1. Pd2YGe2 (I4/mmm): r²SCAN colour CIELAB (L*) 73, colour CIELAB (a*) 6, colour CIELAB (b*) 7, colour CIELAB (C*) 10
2. Au3Pd4Y2 (C2/m): r²SCAN permittivity at 633 nm (ε1) 0.46, permittivity at 633 nm (ε2) 15
3. AgBaSbSe3 (P2_1/m): r²SCAN+rVV10 volume 28 Å³ per atom
4. Al3Ag2Y2 (Cmcm): r²SCAN interband ε2 (3 eV) 9.0, interband ε2 (5 eV) 8.5
5. Ca2V(PO4)(P2O7) (P21/c): r²SCAN+U elastic constant (C11) 207 GPa, elastic constant (C12) 47.8 GPa, elastic constant (C13) 58.1 GPa, elastic constant (C22) 117 GPa, elastic constant (C23) 45.8 GPa, elastic constant (C33) 180 GPa
6. BiYO3 (C2/c): r²SCAN shear modulus 39.1 GPa, Young's modulus 98.6 GPa, Poisson ratio 0.26, density 7.02 g/cm³, hydrostatic bulk modulus 64.8 GPa, universal anisotropy index 0.68
7. PtPd4Nb5 (P4/mmm): r²SCAN reflectance (450 nm) 50 %, reflectance (550 nm) 64 %, reflectance (633 nm) 68 %, reflectance (650 nm) 69 %
8. GaIn2Ni2 (Immm): r²SCAN energy of formation -0.2 eV per atom
9. PuBa2LiO6 (Fm-3m): HSE06 calculated band gap 3.3 eV
10. CoMn2N2 (I4/mmm): r²SCAN (remark: metallic, and in good metals electrons carry most of the heat) bulk over shear modulus 1.42, longitudinal sound speed 6.55 km/s, transverse sound speed 3.95 km/s, mean sound speed 4.36 km/s, Debye temperature 603 K, minimum lattice thermal conductivity 1.7 W/(m K)
11. C4H10Sb (P-1): r²SCAN+rVV10 mean electron mass 0.22 electron masses
12. In4CoCa (Cmcm): r²SCAN volume 23 Å³ per atom
13. Sc4CO (Imma): r²SCAN mean interband ε2 from 800 to 2500 nm 20
14. Cu4BrCl5 (Pmmn): r²SCAN+U energy of formation -0.7 eV per atom
15. CrInO4F (C2/m): HSE06 calculated band gap 3.8 eV
16. Ba5P5I3 (C2/m): r²SCAN+rVV10 shear modulus 15.3 GPa, Young's modulus 39.3 GPa, Poisson ratio 0.29, density 4.45 g/cm³, hydrostatic bulk modulus 31.0 GPa, universal anisotropy index 1.2